DFT results

a-Ga<sub>2</sub>O<sub>3</sub>, O atom (bonded to 3 Ga; 3.91 Å from the defect) at an O vacancy (charge 0; the missing O was bonded to 4 Ga; nearest metals Ga at 1.5 Å, Ga at 1.8 Å, Ga at 2.3 Å, Ga at 2.3 Å and Ga at 3.4 Å)
functional: r²SCAN
remark: such values missed their lab check; a learned potential made the glass
¹⁷O QCC (C_Q): 5.95 MHz
electric field gradient asymmetry parameter: 0.43

indium gallium oxide (amorphous, 3 In per 1 Ga), O atom (bonded to 3 In and 1 Ga; 2.90 Å from the defect) at interstitial H (charge -1; as a hydroxyl; nearest metals Ga at 2.4 Å, Ga at 2.5 Å, In at 2.7 Å, Ga at 2.8 Å and In at 3.0 Å)
functional: HSE06 on r2SCAN geometries
remark: such values missed their lab check; a learned potential made the glass; it may ionize in a larger cell; metals trap two of the electrons, and in HSE06 such forms are almost never as stable as charge +1; includes a lasting rearrangement of the glass; the sign means little, as η is near 1
¹⁷O QCC (C_Q): -2.28 MHz